vdW-DF-C09 predicts that an isolated sheet of Hf2TaSe6 (space group R-3) (1L) has a vacuum work function of 5.1 eV.
PET-OMat-S (machine-learned potential) gives Sc4TeSe3 (space group Pm-3m) a compression modulus of 74 GPa.
HSE12 predicts that Ir3CuZn4 (space group I4/mmm) has a DOS within ~0.4 eV of E_F of 0.243 states/eV per atom.
DFT-LDA gives the WRh4Pt4 (0 0 1) surface (space group I4/mmm) (film thickness 7.8 Å) a DOS within ~0.2 eV of E_F of 1.147 states/eV per atom.
HSE12s gives the Sr2Zn3O5 (0 1 0) surface (space group Immm) (film thickness 8.4 Å) (remark: doubtful: it includes the strain energy of another functional's geometry) an E_surf of 0.7 J m⁻².
SevenNet-l3i5 (machine-learned potential) gives the RhTeS2 (11-20) surface (space group R-3m) (film thickness 7.1 Å) an E_surf of 0.5 J m⁻².
r2SCAN meta-GGA gives Cd_Mg (14-fold site) in Mg4Rh2AuCu (space group R-3m) (1 out of 16) a ΔE_sub of 0.6 eV.
HSE06 hybrid DFT gives the K2NaRhF6 (1 1 0) surface (space group Fm-3m) (film thickness 8.9 Å) a theoretical bandgap energy of 4.1 eV.
r2SCAN meta-GGA predicts that Hf2Mo3Ge4 (space group P21/c) has an a-axis lattice constant of 6.842 Å, a unit-cell edge length b of 6.840 Å, a c of 6.706 Å, a crystal density of 10.53 g/cc, an avg. NN distance r_NN of 2.584 Å and a ∠(a, c) of the conventional cell of 109.9 degrees.
DFT (PBEsol) predicts that Au_Mg (14-fold site) in BaMg6Al2 (space group P4/mmm) (2.08% Au doping) has a DOS within ~0.4 eV of E_F of 0.450 states/eV per atom.
r²SCAN+SOC predicts that the Ca2PtAs2 (1 1 0) surface (space group C2/m) (film thickness 7.9 Å) has a vacuum work function of 4.1 eV.
HSE06 hybrid DFT predicts that the (010) surface of Cs2NH5 (space group Cm) (6.6 Å film) has an extent of the slab's atomic coordinates along the surface normal of 6.630 Å and a minimum atomic pair distance r_min of 1.014 Å.
r2SCAN meta-GGA predicts that Te_I in MgH4O2I2 (space group C2/m) (1 out of 6) has a ΔE_sub of 2.4 eV.
DFT (PBEsol) predicts that CoPtCu (space group I4mm) has a C12 of 114.5 GPa, a C13 of 183.3 GPa, a C33 of 250.0 GPa, a C44 of 131.4 GPa, a largest local magnetic moment (spin contribution) of 1.806 μB and a Poisson's ratio (Voigt–Reuss–Hill average) of 0.308.
r2SCAN meta-GGA predicts that the anti-CdCl2-type Cs2O (11-20) surface (film thickness 8.3 Å) has an E_surf of 0.2 J m⁻².
HSE06 hybrid DFT predicts that the WAg (0 0 1) surface (space group Cmme) (film thickness 9.3 Å) has a theoretical bandgap energy of 0.0 eV.
optB88-vdW gives neutral V_Y in Mg3Y3PtCuAl (space group P3) (27-atom host supercell) a DOS within ~0.4 eV of E_F of 0.717 states/eV per atom.
r²SCAN+rVV10 gives SrAgO2 (space group C2/m) a theoretical bandgap energy of 0.8 eV.
r2SCAN meta-GGA predicts that the (001) surface of Sc5Ga2N7 (space group C2/m) (13.7 Å film) has an electron affinity χ of 2.3 eV.
evGW0@r²SCAN predicts that Cd_Ga in Zn2GaNO2 (space group Cmc21) (1 out of 6) (remark: doubtful) has a theoretical maximum bandgap in the neighbourhood of the Fermi energy of 0.831 eV and a theoretical highest occupied to lowest unoccupied eigenvalue gap of 0.831 eV.
DFT (PBEsol) gives the Sc3C (11-20) surface (space group R-3m) (film thickness 9.8 Å) a DOS within ~0.2 eV of E_F of 1.175 states/eV per atom.
HSE06 hybrid DFT gives the (100) surface of La3AuAg3 (space group Imm2) (9.3 Å film) a vacuum work function of 3.1 eV.
DFT-LDA gives Bi_Ti in TiSe2O6 (space group R3) (1 out of 4) (remark: doubtful: it includes the strain energy of another functional's geometry) a ΔE_sub of 7.1 eV.
HLE17 predicts that an isolated sheet of InClBr2 (space group C2) (3 ML) has an ionization potential (IP) of 9.1 eV.